DFT results

compound; symmetry; case; functional; result
RuRh₃; P6₃/mmc; -; r2SCAN; ΔEf 0.05 eV/atom
TiIr₂Ga; I4/mmm; -; PBEsol; "c13 194.8 GPa; c33 372.7 GPa; c44 119.1 GPa; Voigt-Reuss-Hill Poisson ratio ν_VRH 0.307; polycrystalline longitudinal sound velocity 5.246 km/s; isotropic aggregate VS 2.770 km/s"
AuO; I4₁/a; (110)-oriented surface, film thickness 12.0 Å; r2SCAN; "⟨dNN⟩ 2.018 Å; distance between the top and bottom atomic planes of the slab 10.59 Å; separation of the closest pair of atoms 1.955 Å"
TiNbNi₂Si₄; P4mm; neutral V_{Ni}, 32-atom simulation cell; HSE06; "density of states within about 0.4 eV of the Fermi energy 0.334 states/eV per atom; spin polarisation near the Fermi level 1.42 %; total magnetization of the cell 4.902 μ_B; max. atomic spin moment ms 0.679 μ_B"